Calculated properties

r2SCAN+rVV10 gives I-4 Ni$_3$P(110)/P6$_3$/mmc Li$_3$P(0001) (remark: this method failed a lab check: work of separation) a work of separation W$_{sep}$ of 1.18 J/m².

r2SCAN+rVV10 gives a CuZn(110) coating on Pt-terminated PtCoO$_2$(0001) (remark: this method failed its lab check) a work of separation W$_{sep}$ of 5.01 J/m², an effective work of adhesion min(W$_{sep}$, 2γ_metal) of 3.23 J/m² and a wetting angle θ of 0 degrees.

r2SCAN+rVV10 gives Pm-3m PdCu3(111) on P-3m1 Ni2In3(10-10) a work of separation W$_{sep}$ of 2.91 J/m², a shortest film–substrate distance of 2.41 Å and a contact potential across the interface of 0.63 eV.

r2SCAN+rVV10 predicts that Im-3m Cs(100)/C2/m GaTe(20-1) (remark: this method failed a lab check: work of separation) has a work of separation W$_{sep}$ of 0.64 J/m².

r2SCAN+rVV10 predicts that Tl(0001) on TaC(001) (rock salt structure) has a work of separation W$_{sep}$ of 0.96 J/m², an effective work of adhesion min(W$_{sep}$, 2γ_metal) of 0.94 J/m², a wetting angle θ of 0 degrees and an interfacial spacing d of 2.79 Å.

r2SCAN+rVV10 gives a CuZn(110) coating on YPO$_4$(100) (remark: this method failed a lab check: a work of adhesion's change between two substrates) a work of separation W$_{sep}$ of 0.61 J/m², an effective work of adhesion min(W$_{sep}$, 2γ_metal) of 0.61 J/m² and a wetting angle θ of 128 degrees.

r2SCAN+rVV10 gives P21/c TlAsS2(001) on P63mc GaN(0001)A a work of separation W$_{sep}$ of 1.60 J/m², a shortest film–substrate distance of 1.74 Å and an interface dipole Δ of -0.94 eV.

r2SCAN+rVV10 gives Pnnm FeSe2(101) on C2/m Al2O3(100) a work of separation W$_{sep}$ of 0.41 J/m², a shortest film–substrate distance of 2.98 Å and an interface dipole Δ of -0.26 eV.

r2SCAN+rVV10 gives orthorhombic Cu₂SnTe₃(121) deposited on hexagonal BaNiO₃(101̄0) (remark: this method failed a lab check: work of separation) a work of separation W$_{sep}$ of 0.62 J/m².

r2SCAN+rVV10 gives I4/mmm Ba$_3$In$_2$O$_6$(001)/P6$_3$/mmc GaS(0001) a work of separation W$_{sep}$ of 0.34 J/m², a shortest film–substrate distance of 3.30 Å and an interface dipole Δ of -0.20 eV.

r2SCAN+rVV10 gives Fm-3m Al(111)/Fm-3m CdO(100) (remark: this method failed a lab check: work of separation) a work of separation W$_{sep}$ of 1.63 J/m².

r2SCAN+rVV10 predicts that Pm-3m HoRh(111)/I4/mmm SnF$_4$(001) (remark: this method failed a lab check: work of separation) has a work of separation W$_{sep}$ of 4.56 J/m².

r2SCAN+rVV10 gives Pb(001) on La2O3(0001) (A-type sesquioxide structure) (remark: this method failed a lab check: a work of adhesion's change between two substrates) a work of separation W$_{sep}$ of 0.42 J/m², an effective work of adhesion min(W$_{sep}$, 2γ_metal) of 0.42 J/m² and a wetting angle θ of 96 degrees.

r2SCAN+rVV10 predicts that R-3m AgInO$_2$(01-12)/P4/ncc Sr$_3$SiO$_5$(101) has a work of separation W$_{sep}$ of 1.21 J/m², a shortest film–substrate distance of 2.12 Å and an interface dipole Δ of 0.79 eV.

r2SCAN+rVV10 predicts that Pm-3m TiRu(111)/Fm-3m Ag(111) has a work of separation W$_{sep}$ of 2.85 J/m², a shortest film–substrate distance of 2.57 Å and a contact potential across the interface of -0.22 eV.

r2SCAN+rVV10 predicts that Sr(001) on Ti2N(111) (anti-rutile structure) has a work of separation W$_{sep}$ of 1.23 J/m², an effective work of adhesion min(W$_{sep}$, 2γ_metal) of 0.84 J/m², a wetting angle θ of 0 degrees and an interfacial spacing d of 2.63 Å.

r2SCAN+rVV10 gives Fm-3m NdSb(100) on R-3m Ti5Al2C3(0001) a work of separation W$_{sep}$ of 2.37 J/m², a shortest film–substrate distance of 2.76 Å and a contact potential across the interface of -0.85 eV.

r2SCAN+rVV10 gives a V(110) coating on CaTiO$_3$(001) (remark: the interface didn't stay intact; this method failed a lab check: a work of adhesion's change between two substrates) a work of separation W$_{sep}$ of 2.50 J/m², an effective work of adhesion min(W$_{sep}$, 2γ_metal) of 2.50 J/m² and a wetting angle θ of 98 degrees.

r2SCAN+rVV10 predicts that a CuPd(110) coating on BaO-terminated BaZrO$_3$(001) (remark: this method failed a lab check: a work of adhesion's change between two substrates) has a work of separation W$_{sep}$ of 1.07 J/m², an effective work of adhesion min(W$_{sep}$, 2γ_metal) of 1.07 J/m² and a wetting angle θ of 117 degrees.

r2SCAN+rVV10 predicts that Fm-3m CoSi$_2$(110)/Immm K$_2$PtS$_2$(011) (remark: this method failed a lab check: work of separation) has a work of separation W$_{sep}$ of 0.54 J/m².

r2SCAN+rVV10 gives Fm-3m Rh(111)/R-3m PdCoO$_2$(01-15) a work of separation W$_{sep}$ of 2.91 J/m², a shortest film–substrate distance of 2.13 Å and a contact potential across the interface of 0.79 eV.

r2SCAN+rVV10 predicts that P6$_3$/mmc Tl(0001)/I4/mcm W$_5$Si$_3$(110) has a work of separation W$_{sep}$ of 1.90 J/m², a shortest film–substrate distance of 2.92 Å and a contact potential across the interface of -1.17 eV.

r2SCAN+rVV10 gives a Zn(0001) coating on TiN(110) a work of separation W$_{sep}$ of 2.22 J/m², an effective work of adhesion min(W$_{sep}$, 2γ_metal) of 1.15 J/m², a wetting angle θ of 0 degrees and an interfacial spacing d of 2.24 Å.

r2SCAN+rVV10 gives Fdd2 Y$_3$Ge$_5$(001)/P2$_1$/m HfTe$_3$(001) a work of separation W$_{sep}$ of 0.58 J/m², a shortest film–substrate distance of 3.18 Å and a contact potential across the interface of -0.61 eV.